r2SCAN shifted to the HSE06 gap predicts that GeB4O7 (space group No. 31) has a refractive index at 589 nm (along a) of 1.89, a refractive index at 589 nm (along b) of 1.88 and a refractive index at 589 nm (along c) of 1.85.
r2SCAN+rVV10 shifted to the HSE06 gap predicts that C9H10ClNO (space group No. 2) has a refractive index at 589 nm (at 12° from b) of 1.55, a refractive index at 589 nm (nearly perpendicular to the bc plane) of 2.01 and a refractive index at 589 nm (along c) of 2.21.
r2SCAN+rVV10 shifted to the HSE06 gap gives C6H9ClN2O6P2 (space group P-1) a refractive index at 589 nm (at 29° from a) of 1.58, a refractive index at 589 nm (at 8° from b) of 1.85 and a refractive index at 589 nm (at 49° from c) of 1.94.
r2SCAN shifted to the HSE06 gap gives barium zinc oxysulfide (BaZnOS) (space group No. 156) a refractive index at 589 nm (across c) of 2.26 and a refractive index at 589 nm (along c) of 2.05.
r2SCAN+rVV10 shifted to the HSE06 gap gives Sr2ZnSbAs (space group No. 36) a refractive index at 589 nm (along a) of 4.18, a refractive index at 589 nm (along b) of 3.66 and a refractive index at 589 nm (along c) of 3.75.
r2SCAN+U shifted to the HSE06 gap predicts that MnSbO2(PO4) (space group No. 60) has a refractive index at 589 nm (along a) of 1.89, a refractive index at 589 nm (along b) of 1.89 and a refractive index at 589 nm (along c) of 1.90.
r2SCAN+rVV10 shifted to the HSE06 gap gives C4H10O (space group No. 1) a refractive index at 589 nm (at 42° from b) of 1.54, a refractive index at 589 nm (at 8° from a) of 1.56 and a refractive index at 589 nm (at 51° from b) of 1.57.
r2SCAN+rVV10 shifted to the HSE06 gap gives Ge2Br3F (space group No. 12) a refractive index at 589 nm (at 19° from c) of 1.99, a refractive index at 589 nm (along b) of 2.30 and a refractive index at 589 nm (at 41° from a) of 2.38.
r2SCAN shifted to the HSE06 gap predicts that BaRu2Xe5F22 (space group No. 69) has a refractive index at 589 nm (along a) of 1.60, a refractive index at 589 nm (along b) of 1.83 and a refractive index at 589 nm (along c) of 1.70.
r2SCAN shifted to the HSE06 gap predicts that NaTbSeS (space group No. 160) has a refractive index at 589 nm (across c) of 2.48 and a refractive index at 589 nm (along c) of 2.31.
r2SCAN+rVV10 shifted to the HSE06 gap gives CsCdCmTe3 (space group No. 63) a refractive index at 589 nm (along a) of 2.95, a refractive index at 589 nm (along b) of 2.68 and a refractive index at 589 nm (along c) of 2.94.
r2SCAN+rVV10 shifted to the HSE06 gap predicts that AgSbS3 (space group R-3) has a refractive index at 589 nm (across c) of 3.81 and a refractive index at 589 nm (along c) of 3.40.
r2SCAN+rVV10 shifted to the HSE06 gap predicts that C7H17EuO11 (space group No. 2) has a refractive index at 589 nm (at 34° from c) of 1.54, a refractive index at 589 nm (at 28° from a) of 1.59 and a refractive index at 589 nm (at 35° from b) of 1.68.
r2SCAN shifted to the HSE06 gap predicts that BaPb(CO3)2 (space group No. 15) has a refractive index at 589 nm (at 26° from c) of 1.68, a refractive index at 589 nm (at 49° from a) of 1.85 and a refractive index at 589 nm (along b) of 1.86.
r2SCAN shifted to the HSE06 gap gives lisiguangite (BiCuPtS3) a refractive index at 589 nm (along a) of 4.41, a refractive index at 589 nm (along b) of 4.26 and a refractive index at 589 nm (along c) of 4.54.
r2SCAN+rVV10 shifted to the HSE06 gap predicts that CsRbSiSe3 (space group C2/m) has a refractive index at 589 nm (along b) of 2.01, a refractive index at 589 nm (at 14° from a) of 2.13 and a refractive index at 589 nm (at 46° from c) of 2.16.
r2SCAN+rVV10 shifted to the HSE06 gap predicts that XeF2 (space group I4/mmm) has a refractive index at 589 nm (across c) of 1.51 and a refractive index at 589 nm (along c) of 2.16.
r2SCAN shifted to the HSE06 gap + spin-orbit coupling predicts that PbLaInCl6 (space group No. 163) has a refractive index at 589 nm (across c) of 1.96 and a refractive index at 589 nm (along c) of 1.91.
r2SCAN shifted to the HSE06 gap predicts that SrSmCuSe2S (space group No. 63) has a refractive index at 589 nm (along a) of 2.80, a refractive index at 589 nm (along b) of 2.72 and a refractive index at 589 nm (along c) of 2.75.
r2SCAN+rVV10 shifted to the HSE06 gap gives C22H18N4O6 (space group No. 2) a refractive index at 589 nm (at 46° from a) of 1.53, a refractive index at 589 nm (at 6° from b) of 2.09 and a refractive index at 589 nm (at 36° from c) of 2.33.
r2SCAN shifted to the HSE06 gap gives Zn2TiO4 (space group C2/m) a refractive index at 589 nm (along a) of 2.13, a refractive index at 589 nm (along b) of 2.21 and a refractive index at 589 nm (perpendicular to the ab plane) of 2.22. As measured, Zn2TiO4 (Fd-3m) has a refractive index of 2.17 (at 589 nm).
r2SCAN+rVV10 shifted to the HSE06 gap gives C12H14O5S (space group No. 2) a refractive index at 589 nm (at 34° from b) of 1.60, a refractive index at 589 nm (at 11° from a) of 1.66 and a refractive index at 589 nm (at 34° from c) of 1.68.
r2SCAN+U+rVV10 shifted to the HSE06 gap gives Fe(NH3)2C2O4 (space group No. 15) a refractive index at 589 nm (at 26° from a) of 1.53, a refractive index at 589 nm (along b) of 1.63 and a refractive index at 589 nm (at 12° from c) of 1.71.
r2SCAN shifted to the HSE06 gap gives LiGd(CO3)2 (space group No. 15) a refractive index at 589 nm (at 8° from c) of 1.60, a refractive index at 589 nm (along b) of 1.72 and a refractive index at 589 nm (nearly perpendicular to the bc plane) of 1.74.
r2SCAN+rVV10 shifted to the HSE06 gap predicts that Rb3Na3MgBr8 (space group No. 166) has a refractive index at 589 nm (across c) of 1.67 and a refractive index at 589 nm (along c) of 1.68.
r2SCAN shifted to the HSE06 gap gives Dy3GaS6 (space group No. 36) a refractive index at 589 nm (along a) of 2.57, a refractive index at 589 nm (along b) of 2.52 and a refractive index at 589 nm (along c) of 2.57.
r2SCAN shifted to the HSE06 gap predicts that Cu2HfTeSeS (space group No. 12) has a refractive index at 589 nm (along b) of 3.25, a refractive index at 589 nm (nearly perpendicular to the bc plane) of 3.30 and a refractive index at 589 nm (at 3° from c) of 3.70.
r2SCAN+rVV10 shifted to the HSE06 gap gives Rb2Y2SeS3 (space group No. 156) a refractive index at 589 nm (across c) of 2.31 and a refractive index at 589 nm (along c) of 2.20.
r2SCAN+rVV10 shifted to the HSE06 gap gives CsAgCdTe2 (space group I-4m2) a refractive index at 589 nm (across c) of 2.87 and a refractive index at 589 nm (along c) of 2.95.
r2SCAN+rVV10 shifted to the HSE06 gap predicts that Dy4N2Te3 (space group No. 14) has a refractive index at 589 nm (at 3° from a) of 2.87, a refractive index at 589 nm (nearly perpendicular to the ab plane) of 3.11 and a refractive index at 589 nm (along b) of 3.12.
r2SCAN shifted to the HSE06 gap gives Li4RhNbO6 (space group No. 5) a refractive index at 589 nm (perpendicular to the ab plane) of 2.11, a refractive index at 589 nm (along b) of 2.30 and a refractive index at 589 nm (along a) of 2.31.
r2SCAN shifted to the HSE06 gap predicts that SnWO4 (space group P2/c) has a refractive index at 589 nm (along b) of 2.20, a refractive index at 589 nm (at 23° from c) of 2.29 and a refractive index at 589 nm (at 17° from a) of 2.47.